Simulation summary

Formula & Space group & Case & Theory & Remark & Result \\
\hline
a-GaZnO (Ga:Zn = 1:5) & - & Zn atom (bonded to 4 O; 3.56 Å from the defect) at an O vacancy holding one H (charge +1; as H on metal; the missing O was bonded to 4 Zn; nearest metals Zn at 1.7 Å, Zn at 2.1 Å, Zn at 2.7 Å, Zn at 2.7 Å and Ga at 3.2 Å) & r2SCAN & not checked against measurements; a learned potential made the glass; without the cell's charged background, about 0.2 eV higher per unit of positive charge; with the core hole its sign may differ & initial-state ΔBE(Zn 1s) vs. the Zn mean in the defect-free film 0.24 eV; initial-state contribution to the Zn 1s binding energy shift, referenced to the same atom with no defect present 0.06 eV \\
C$_6$H$_6$O$_2$ dissolved in water & - & singlet, protonated at phenolic O ×2; ligand, in any protonation state: catecholate & ωB97M-V/SMD//B3LYP-D4 with no outer waters & - & energy of the highest occupied molecular orbital -8.312 eV; LUMO energy level (E$_{LUMO}$, potentially a diffuse state) 1.026 eV; solvation energy ΔE$_{solv}$ in implicit solvent -33.1 kJ/mol; net dipole moment 3.54 D \\
the gas-phase ion-pair formation e⁻ + GaCl3(SMe2) → GaCl2(SMe2)⁺ + Cl⁻ + e⁻ & - & - & r2SCAN-D4//ωB97X-D3(BJ) & not checked against measurements & thermodynamic energy threshold E$_{thr}$ at 0 K 7.31 eV \\
monoclinic (P21/c) ZrO2 with Ge on 9.38% of the cation sites & - & stress-free, one quasi-random Zr29Ge3O64 cell & PBEsol & - & average low-frequency dielectric constant at constant strain 20.4; lowest principal static dielectric constant at constant strain 17.4; intermediate principal static dielectric constant (strain-clamped) 20.8; maximum principal value of the clamped static dielectric tensor (constant strain) 22.9 \\
amorphous HfO2 with 6.7 OH per nm² & - & inhibitor layer of methoxytrimethylsilane (bound by SiMe3(OMe) + H* → SiC3H9* + CH4O), 1.19 nm² cell & HSE06-D3(BJ)//r2SCAN+rVV10 & r2SCAN+rVV10 missed its lab check on layers' densities and losses; one patch of a glass that a learned potential made & saturation packing density, limited by available sites or by a loss of over 0.5 eV in energy gain relative to the first molecule 2.5 molecules per nm² \\
YPtAs & P6$_3$/mmc, hexagonal & after r2SCAN structural relaxation & r2SCAN & - & average carrier speed at the Fermi level 5.81 ×10⁵ m/s \\
gas-phase reaction Zn(OEt)2 + HF → ZnF(OEt) + EtOH & - & - & ωB97M-V//PBE0-D3(BJ) & not checked against measurements & molar enthalpy of reaction, Δ_rH_m, at 298 K -34.0 kJ/mol; Gibbs energy change on reaction at 298 K and 1 bar -43 kJ/mol; Gibbs energy change on reaction at 500 K and 1 bar -51 kJ/mol; Gibbs energy change on reaction at 700 K and 1 bar -59 kJ/mol \\
Gd-doped tetragonal (P42/nmc) HfO$_2$ with Gd on 6.25% of cation sites and compensating vacancies on 1.56% of O sites & - & epitaxial constraint: polar phase (111), biaxial strain -2%, orientation of lowest energy for this phase, 1 SQS, Hf$_{30}$Gd$_2$O$_{63}$ & PBEsol & the same calculation in r2SCAN+rVV10 missed its lab check; the tetragonal cell is distorted, and is tetragonal only on average; linear only in small fields & average low-frequency dielectric constant at constant strain 29.0; clamped out-of-plane static dielectric constant, with the fourfold axis tilted about 55° from the normal 24.1; lowest principal static dielectric constant at constant strain 19.0; intermediate principal static dielectric constant (strain-clamped) 26.3; maximum principal value of the clamped static dielectric tensor (constant strain) 41.8 \\
bare W(110) & - & ordered monolayer of the thiol C12H10S (R-SH → RS* + ½ H2, R = biphenyl-4-yl), 4.72 molecules per nm², 2 per cell & r2SCAN+rVV10 on rev-vdW-DF2 geometries & this kind of calculation missed its lab check; such changes were mostly too negative & work function shift ΔΦ on coating -2.06 eV \\
tungsten vacancy in an isolated 2H-phase WSe$_2$ monolayer stretched biaxially by 4% & - & - & r2SCAN+rVV10 + SOC & such values missed their lab check & double acceptor level (-/2-) above E$_v$ 1.43 eV; double acceptor level (-/2-) below E$_c$ -0.47 eV; vacuum-referenced (-1/-2) charge transition level -3.83 eV \\
NbOI$_2$-type monolayer NbOI$_2$ & - & at +2% strain along the metal-oxygen chain axis with the other axis held, in a form with the cell's two metals shifted opposite ways, on the polar form's lattice & r2SCAN & not checked against measurements & total energy with respect to the polar structure 12.62 meV per 8-atom cell \\
silanol-terminated SiO$_2$ (α-cristobalite, (101) face) with 4.9 single ≡Si–OH sites per nm² & - & O atom (in C4H11O3Si; bonded to C and Si) of the adsorbed product of the step O-Si(OEt)3* + H2O → O-Si(OH)(OEt)2* + EtOH (earlier: Si(OEt)4 binds at O-H and loses OEt as EtOH), coverage = 0.61/nm2 & r2SCAN ΔSCF on r2SCAN+rVV10 geometries & its lab check passed, but had no case like this; the product may have lower forms & O 1s BE (vs. E$_{vac}$ of the adsorbate-free surface, one-point calibration to experiment) 537.93 eV; O 1s BE shift from the substrate signal -0.04 eV; initial-state contribution to the O 1s core-level shift relative to the substrate peak -0.19 eV; core-hole screening contribution to the O 1s BE shift relative to the substrate signal 0.15 eV \\
wurtzite AlN & P6$_3$mc, hexagonal & Ni hopping between interstitial positions, path: the lowest for long-range travel within one plane, charge +2 & r2SCAN & the supercell may bias an open shell's anisotropy; not checked against measurements & dE_m/dε for in-plane biaxial strain, (001) plane (ε > 0 in tension) 78 meV/%; minimum strain derivative of the migration barrier over orientations, uniaxial stress along [100] (tensile strain positive) 25 meV/%; upper limit over orientations of the slope of hopping barrier versus tensile strain, uniaxial loading along [100] 29 meV/% \\
(0001) surface of β-Si$_3$N$_4$ with OH and NH coverages of 6.0 and 6.0 nm⁻² & - & ordered monolayer of the aminosilane C14H16F17NSi (O-H* + R-SiMe2(NMe2) → O-SiMe2R* + HNMe2, R = 1H,1H,2H,2H-perfluorodecyl), 1-molecule cell, 2 molecules/nm² & rev-vdW-DF2 & this kind of calculation missed its lab check; such changes were mostly too negative & ΔWF upon coating (vacuum-level offset, band bending not included) -0.13 eV \\
amorphous HfO2 on amorphous SiO2 & - & Si atom (bonded to 3 O at 1.63 to 1.68 Å and 1 Si at 2.58 Å; 1.4 Å from the defect's centre; 2.0 Å into the amorphous SiO2 from the interface) at an O vacancy (charge 0; 3.1 Å into the amorphous SiO2 from the interface) in a stack & PBEsol ΔSCF on HSE06 geometries & atoms' shifts narrowly missed their lab check; one small model of the interface; the frozen core made Si's shifts 12% too large in test molecules & Si 2p CLS vs. mean BE inside defect-free a-SiO$_2$ -0.35 eV; Si 2p binding energy shift due to initial-state effects, relative to the line averaged over the interior of the amorphous SiO$_2$ before the defect is introduced 0.43 eV; core-hole relaxation contribution to the Si 2p chemical shift vs. the defect-free a-SiO$_2$ interior average -0.78 eV \\
clean GaN(0001)-2×2 with Ga adatoms & - & reaction H2(g) → H* + H* (dissociative adsorption; H goes to the Ga adatom and H to the Ga rest atom) at an adatom and the nearest rest atom (bare Ga and bare Ga), 1.05 nm² cell & HSE06-D3(BJ)//r2SCAN+rVV10 & not checked against measurements & precursor-state adsorption energy before reaction (negative = bound) -0.24 eV; reaction energy ΔE, separated reactants → product -1.31 eV \\